Relaxed structures from a DFT study of these cases:
- the Al-Cl pair (Al on Ru's site and Cl off-centre on a vacant Ru site) in Ru (P63/mmc); 96-site supercell
- Al on Ru's site in Ru (P63/mmc); 96-site supercell
- Cl off-centre on a vacant Ru site in Ru (P63/mmc); 96-site supercell

They can include metastable forms, forms that only their symmetry keeps from distorting, and reference structures, such as a clean host or a free molecule. Many lattices were held, and may come from another functional. Learned potentials proposed many of the starting structures, and made any amorphous part.

A supercell with Al in place of Ru and Cl in place of Ru (1 Al, 1 Cl and 94 Ru atoms), relaxed in r2SCAN:
96
Lattice="10.8325 0 0 -5.4162 9.3812 0 0 0 12.8055" pbc="T T T"
Al -0.009 1.569 1.063
Ru 2.733 1.578 1.118
Ru 5.427 1.558 1.074
Ru 8.104 1.574 1.076
Ru -1.373 3.922 1.076
Ru 1.365 3.908 1.057
Ru 4.064 3.912 1.077
Ru 6.774 3.907 1.069
Ru -2.698 6.248 1.074
Ru 0.004 6.248 1.073
Ru 2.706 6.255 1.072
Ru 5.414 6.251 1.077
Ru -4.062 8.571 1.118
Ru -1.37 8.608 1.075
Ru 1.361 8.599 1.073
Ru 4.068 8.59 1.057
Ru 1.354 0.782 3.229
Ru 4.069 0.782 3.214
Ru 6.773 0.781 3.208
Ru 9.477 0.78 3.227
Ru 0.001 3.13 3.227
Ru 2.708 3.129 3.196
Ru 5.42 3.125 3.203
Ru 8.125 3.127 3.199
Ru -1.353 5.471 3.208
Ru 1.359 5.468 3.202
Ru 4.061 5.473 3.209
Ru 6.774 5.47 3.203
Ru -2.705 7.811 3.214
Ru 0 7.818 3.2
Ru 2.714 7.816 3.202
Ru 5.414 7.817 3.196
Ru -0.002 1.565 5.318
Ru 2.713 1.573 5.343
Ru 5.42 1.565 5.339
Ru 8.119 1.566 5.339
Ru -1.359 3.912 5.339
Ru 1.356 3.913 5.339
Ru 4.062 3.91 5.333
Ru 6.773 3.907 5.334
Ru -2.707 6.251 5.339
Ru 0.002 6.256 5.334
Ru 2.706 6.255 5.34
Ru 5.415 6.254 5.333
Ru -4.068 8.591 5.343
Ru -1.355 8.6 5.322
Ru 1.354 8.597 5.334
Ru 4.06 8.595 5.339
Ru 1.345 0.787 7.465
Ru 4.067 0.782 7.463
Ru 6.769 0.78 7.464
Ru 9.474 0.775 7.462
Ru 0.004 3.135 7.462
Ru 2.706 3.136 7.458
Ru 5.418 3.128 7.468
Ru 8.123 3.128 7.471
Ru -1.354 5.475 7.464
Ru 1.35 5.473 7.472
Ru 4.062 5.473 7.462
Ru 6.77 5.47 7.468
Ru -2.706 7.813 7.463
Ru -0.004 7.82 7.463
Ru 2.706 7.821 7.472
Ru 5.407 7.815 7.458
Ru -0.035 1.584 9.562
Ru 2.738 1.598 9.576
Ru 5.426 1.564 9.59
Ru 8.115 1.568 9.589
Ru -1.363 3.915 9.589
Ru 1.35 3.906 9.614
Ru 4.057 3.91 9.592
Ru 6.767 3.911 9.605
Ru -2.704 6.246 9.59
Ru 0 6.257 9.605
Ru 2.707 6.255 9.595
Ru 5.412 6.258 9.592
Ru -4.077 8.557 9.576
Ru -1.346 8.595 9.594
Ru 1.351 8.598 9.605
Ru 4.062 8.604 9.614
Cl 1.723 0.568 11.433
Ru 4.13 0.791 11.746
Ru 6.785 0.786 11.738
Ru 9.443 0.79 11.714
Ru 5.412 3.126 11.737
Ru 8.127 3.126 11.739
Ru -0.025 3.153 11.714
Ru 2.736 3.204 11.749
Ru -1.351 5.457 11.738
Ru 1.353 5.476 11.737
Ru 4.071 5.467 11.735
Ru 6.769 5.477 11.737
Ru -2.682 7.754 11.746
Ru 0 7.818 11.743
Ru 2.705 7.817 11.737
Ru 5.363 7.755 11.749
